DFT results

When the (001) surface of Sr3Fe2O7 (I4/mmm) (ending in O over Sr) is calculated with r2SCAN, the on-site magnetic moment μ of the outermost Fe atoms is 3.12 μ_B.
Experimentally, V3O5 (P2/c) has an optical gap of 0.62 eV (monoclinic, low-temperature, below the 430 K transition, optical data). When vanadium oxide (V$_{3}$O$_{5}$) (P2/c, no. 13) is calculated with r2SCAN+U, the calculated E$_{g}$ (direct) is 0.63 eV.
We ran r2SCAN on the Al$_{\mathrm{Ge}}$–O$_{\mathrm{i}}$ complex in Ge and found that its pair binding energy ((Al$_{\mathrm{Ge}}$–O$_{\mathrm{i}}$)$^{-1}$ from Al$_{\mathrm{Ge}}^{-1}$ + O$_{\mathrm{i}}^{0}$, energy released on pairing) is 0.76 eV.
When the (110) surface plane of rock-salt ScP (top layer ScP, then ScP) is calculated with r2SCAN, the electron work function is 4.2 eV.
When the (100) surface plane of gadolinium ruthenium oxide (Gd$_{5}$Ru$_{2}$O$_{12}$) (C2/m, no. 12) (top layer 2 Gd, then 2 O) is calculated with r2SCAN, the mean tensile surface stress (τ$_{11}$ + τ$_{22}$)/2 is 0.3 N/m.
We ran r2SCAN on the (100) surface plane of barium titanium niobium oxide (Ba$_{2}$TiNbO$_{6}$) (Fm$\bar{3}$m, no. 225) (top layer a half layer of Ba$_{2}$O$_{2}$, then TiNbO$_{4}$) and found that its surface energy γ is 1.4 J/m².
We ran r2SCAN on the (100) surface plane of Heusler Pd$_{2}$MnGe (Fm$\bar{3}$m, no. 225) (top layer a half layer of Pd, then MnGe) and found that its mean tensile surface stress (τ$_{11}$ + τ$_{22}$)/2 is 1.5 N/m.
When the (110) surface plane of rock-salt CaS (Fm$\bar{3}$m, no. 225) (top layer a half layer of CaS, then CaS) is calculated with r2SCAN, the surface energy γ is 0.8 J/m².
When the (011) surface plane of MoRu$_{6}$Al$_{5}$ intermetallic (Immm, no. 71) (top layer a half layer of Al, then Ru, Al, Ru, Al, Ru and Mo) is calculated with r2SCAN, the mean tensile surface stress (τ$_{11}$ + τ$_{22}$)/2 is 1.5 N/m.
When the (001) surface of ZrSnS3 (Pnma) (ending in S over Sn) is calculated with r2SCAN+rVV10, the surface energy γ is 0.2 J/m².
We ran r2SCAN+rVV10 on a small hole polaron in barium yttrium copper selenide (BaYCuSe$_{3}$) (Cmcm, no. 63) (remark: no self-trapped carrier was found) and found that its trapping energy is 0.00 eV.
We ran HSE06 on C interstitial migration in BAs (F$\bar{4}$3m, no. 216) (zinc-blende, neutral charge state, unpaired electrons: 2) (remark: If the spin changes on the way, to 0 unpaired electrons, the barrier in r2SCAN could be as low as 0.84 eV; If the spin changes on the way, to 0 unpaired electrons, the barrier in HSE06 could be as low as 0.78 eV) and found that its 3D migration barrier is 1.05 eV.
We ran r2SCAN on the (100) surface plane of Zr$_{5}$Mo intermetallic (C2/m, no. 12) (top layer Zr, then Zr and ZrMo) and found that its mean tensile surface stress (τ$_{11}$ + τ$_{22}$)/2 is 2.0 N/m.
When a F$_{\mathrm{i}}$ center in beta-YF$_{3}$ is calculated with r2SCAN with HSE06 band edges, the charge-state transition level (+1/0) referenced to the VBM is 1.39 eV, the donor ionization energy (+1/0) is 8.87 eV, the acceptor ionization energy (0/-1) is 2.90 eV and the charge-state transition level (0/-1) under the CBM is 7.36 eV.
When the (010) surface of HfBe (Cmcm) (ending in Hf over Be) is calculated with r2SCAN, the Δz of surface Hf (positive away from the slab center) is -0.14 Å.
When the (0001) surface of BaGa4O7 (P63/m) (ending in BaO over Ga, from the bulk band edges) is calculated with r2SCAN, the electron affinity is 0.8 eV.